Ca₂Bi₂TeSe₃Br₂ (Cm) was studied in PET-OMat-S+D3(BJ) (machine-learned potential), where its transverse elastic wave velocity in the polycrystal equals 1.501 km s⁻¹ and its Debye characteristic temperature from elastic data equals 159.3 K. Within DFT-HSE06, a (100) film of Ba₂SrS₃ (about 11 Å thick ({110} on the underlying cubic axes), with Ra for the outermost Ba) is found to have an electron affinity (EA) of 1.49 eV. Within DFT-r2SCAN, FeIr₃ (P4/mmm) is found to have a near-Fermi-level density of states (DOS, window half-width ≈ 0.4 eV) of 0.894 states/eV per atom and a maximum spin magnetic moment on a single atom of 3.089 μ_B. A Ca-for-Co substitution in delafossite PdCoO₂ (1 in 7) was studied in DFT-PBEsol, where its ΔE_sub equals -1.97 eV. Within DFT-r2SCAN, a (100) film of ordered Hf₀.₅Zr₀.₅TaSi (about 8 Å thick, with V for the outermost Ta) is found to have a work function Φ of 4.17 eV. Within TM, Mg₆IrZn (I4/mmm) (remark: doubtful: it includes the strain energy of another functional's geometry) is found to have a ΔH_f of -0.10 eV per atom. Within DFT-HSE06, the (100) surface of Mg2Zn2Al (P4/mbm) (16.5 Å film) is found to have a theoretical energy gap of 0.00 eV. Within DFT-HSE06, a neutral Cl interstitial in RbLi2YCl6 (R-3) (40-atom cell) is found to have a theoretical largest energy gap near the Fermi level of 4.123 eV, a theoretical energy gap between occupied and unoccupied states of 2.303 eV, a net spin magnetic moment per cell of 1 μ_B and a maximum spin magnetic moment on a single atom of 0.479 μ_B. TaV₂Si₆ (C222) was studied in DFT-PBEsol, where its near-Fermi-level density of states (DOS, window half-width ≈ 0.4 eV) equals 0.411 states/eV per atom. The (101) surface of BaSr2In3 (P4/mmm) (7.7 Å film) was studied in DFT-PBEsol, where its near-Fermi-level density of states (DOS, window half-width ≈ 0.2 eV) equals 0.626 states/eV per atom. Within r2SCAN+D3(BJ), a vanadium-for-Mo substitution (next to 6 S) in Mo₃ReS₆Se₂ (Imm2) (1 in 6) is found to have a ΔE_sub of -1.44 eV. Within vdW-DF3-opt2, Sc₃Pt₄In (R3̄m) is found to have a near-Fermi-level density of states (DOS, window half-width ≈ 0.2 eV) of 0.504 states/eV per atom. A Hf-for-Y substitution in CrB-type yttrium monosilicide (1 in 16) was studied in r2SCAN+SOC, where its near-Fermi-level density of states (DOS, window half-width ≈ 0.4 eV) equals 0.480 states/eV per atom. Within DFT-r2SCAN, a neutral Li-on-Nb antisite in Li₃NbO₄ (lithium orthoniobate) (Pmn2₁) (32-atom cell) is found to have a theoretical largest energy gap near the Fermi level of 3.225 eV and a theoretical energy gap between occupied and unoccupied states of 1.037 eV. Within DFT-r2SCAN, PtPd₂Ge₄(112̄0) surface (R3̄m) (3.9 Å film) is found to have a mean distance to the closest neighbouring atom of 2.456 Å, a vertical distance between the film's topmost and bottommost nuclei of 2.513 Å and a smallest interatomic separation of 2.451 Å. Within DFT-HSE06, a (110) film of Sr₄Ca₃ (about 10 Å thick ({110} on the underlying cubic axes), with Sc for the outermost Ca) is found to have a near-Fermi-level density of states (DOS, window half-width ≈ 0.2 eV) of 1.528 states/eV per atom. A neutral Ga-on-As antisite (site 2 of 3) in In₄Ga₂As₃Sb₃ (Pm) (24-atom cell, from the pure elements) was studied in DFT-r2SCAN (remark: doubtful: it includes the strain energy of another functional's geometry), where its formation enthalpy equals 1.41 eV. PtNi₃Al₄(100) surface (I4/mmm) (4.1 Å film) was studied in BEEF-vdW (remark: doubtful: it includes the strain energy of another functional's geometry), where its surface formation energy equals 1.57 J m-2. A Mn-for-Cu substitution in MoCuAl₄ (P4/mmm) (1 in 4) was studied in WC, where its near-Fermi-level density of states (DOS, window half-width ≈ 0.4 eV) equals 0.596 states/eV per atom, its spin polarisation near the Fermi level equals -11.75 %, its net spin magnetic moment per cell equals 3.676 μ_B and its maximum spin magnetic moment on a single atom equals 2.802 μ_B. Ni₂PdAu₃Zn₆ (I4mm) was studied in DFT (LDA) (remark: doubtful: it includes the strain energy of another functional's geometry), where its mixing energy relative to NiAu₂Zn₃ and NiPd₂Zn₃ in the P4/mmm structure equals 0.734 meV per atom. Within DFT-PBEsol, MgZrTiO₅(001) surface (C2/m) (10.2 Å film) is found to have a surface formation energy of 1.61 J m-2. AgC4N3 (Ima2) was studied in PET-OMat-S+D3(BJ) (machine-learned potential), where its atomic volume equals 15.5 Å3/atom. Within DFT (LDA), the (100) surface of ScZr2Zn5 (I4/mmm) (11.1 Å film) is found to have a near-Fermi-level density of states (DOS, window half-width ≈ 0.2 eV) of 0.756 states/eV per atom. Li₄NpO₅ (I4/m) was studied in DFT-PBEsol, where its bulk modulus B_0 equals 89 GPa.